DFT results

| Compound | Symmetry | Case | Theory | Remark | Formation energy E_f [eV] |
|---|---|---|---|---|---|
| Ni₃AuSb₈ | R3̄ | neutral Sb antisite on the Au site (Sb_Au), supercell size: 48 atoms, reference: pure elements | r²SCAN | - | 0.80 |
| ordered Ba₀.₇₅Ca₀.₂₅ | P4/mmm | neutral Ba antisite on the Ca site (Ba_Ca), 32-atom simulation cell, Ca-rich chemical potentials | r²SCAN | - | -0.10 |
| NaYO₂ | C2/c | neutral Na vacancy defect (Vac_Na) (site 2 of 2), supercell size: 32 atoms, reference: pure elements | HSE06 | doubtful: it includes the strain energy of another functional's geometry | 4.58 |
| Y₂RhCoC | P4/mmm | neutral Co vacancy defect (Vac_Co), supercell size: 30 atoms, reference: pure elements | r2SCAN+rVV10 | - | 2.89 |
| In₆GaAs₇ | I4̄m2 | neutral Li in an interstitial position (Liᵢ), supercell size: 28 atoms, reference: pure elements | r2SCAN+D3(BJ) | - | -0.01 |
| PtSTe | C2/m | neutral Pt antisite on the S site (Pt_S), supercell size: 36 atoms, reference: pure elements | MACE-MPA-0 (machine-learned potential) | doubtful: it includes the strain energy of another functional's geometry | 0.66 |
| GaSeS | P1 | neutral Se vacancy (2-fold site), 36-atom cell, from the pure elements | SCAN+rVV10 | doubtful: it includes the strain energy of another functional's geometry | 0.92 |
| TaVMn | Imma | neutral Mn vacancy, 36-atom cell, from the pure elements | r²SCAN | - | 2.71 |
| ordered Hg₀.₃₇₅Zn₀.₆₂₅S₀.₅Se₀.₅ | Pm | neutral Hg antisite on the Zn site (Hg_Zn) (site 2 of 5), supercell size: 32 atoms, reference: pure elements | r²SCAN | - | 1.47 |
| ordered Sn₆Ge₀.₅Si₀.₅O₈ | P3m1 | neutral Sn vacancy defect (Vac_Sn) (site 1 of 4), supercell size: 30 atoms, reference: pure elements | HSE06 | doubtful: it includes the strain energy of another functional's geometry | 3.80 |
| CuGa₅Te₈ | P4̄2m | neutral Ga vacancy defect (Vac_Ga) (site 2 of 2), supercell size: 28 atoms, reference: pure elements | MACE-MPA-0 (machine-learned potential) | - | 2.02 |
| TiMo3S2Se6 | P3m1 | neutral S vacancy (site 1 of 2), 48-atom cell, from the pure elements | LDA | doubtful: it includes the strain energy of another functional's geometry | 3.76 |
| Li₂MgRuO₄ | P2/m | neutral O vacancy defect (Vac_O) (next to 3 Li, 1 Mg and 2 Ru), supercell size: 32 atoms, reference: pure elements | r²SCAN | - | 3.89 |
| Ag5Ge2O6 | P-31m | neutral Ag vacancy (10-fold site), 39-atom cell, from the pure elements | AM05 | doubtful: it includes the strain energy of another functional's geometry | -0.26 |
| ordered Rb₀.₅Na₀.₅TaO₃ | P4/mmm | neutral H in an interstitial position (Hᵢ), supercell size: 30 atoms, reference: pure elements | SevenNet-0 (machine-learned potential) | - | 0.63 |
| Zr₂Ru₁₂Si₇ | P6̄ | neutral Ru vacancy defect (Vac_Ru) (5-fold site), supercell size: 42 atoms, reference: pure elements | PBEsol | - | 1.80 |
| ordered LaTa₀.₅Nb₀.₅O₄ | C2 | neutral O vacancy defect (Vac_O) (site 2 of 4), supercell size: 24 atoms, reference: pure elements | HSE06 | - | 5.91 |
| Fe₃Co₄ | I4/mmm | neutral Co vacancy defect (Vac_Co) (14-fold site), 35-atom simulation cell, Fe-rich chemical potentials | r2SCAN+rVV10 | doubtful: it includes the strain energy of another functional's geometry | 1.80 |
| Zr₄Nb₂C₃N₃ | C2/m | neutral C vacancy defect (Vac_C) (site 2 of 2), supercell size: 36 atoms, reference: pure elements | MACE-MPA-0 (machine-learned potential) | - | 1.59 |
| Ga4Al2As5Sb | P1 | neutral As vacancy (site 1 of 5), 24-atom cell, from the pure elements | MS0 | doubtful: it includes the strain energy of another functional's geometry | 3.09 |
| orthorhombic TiNiSi | Pnma | neutral Ti vacancy defect (Vac_Ti), supercell size: 24 atoms, reference: pure elements | HSE06 | doubtful: it includes the strain energy of another functional's geometry | 4.18 |
| Pd4GaAl3 | R3 | neutral Al-on-Ga antisite, 32-atom cell, from the pure elements | vdW-DF3-opt2 | doubtful: it includes the strain energy of another functional's geometry | -0.55 |
| Sb₁₀Se₃ | R3̄m | neutral Se vacancy defect (Vac_Se) (3-fold site), 52-atom simulation cell, Sb-rich chemical potentials | MS1 | doubtful: it includes the strain energy of another functional's geometry | 1.61 |
| CaAgAl₆ | P4/mmm | neutral Ca vacancy defect (Vac_Ca), supercell size: 32 atoms, reference: pure elements | LDA | doubtful: it includes the strain energy of another functional's geometry | 2.69 |